DFT results

Ca2CoRuO6 (space group No. 12); r²SCAN+U+rVV10; net magnetization: 0.0 μB/atom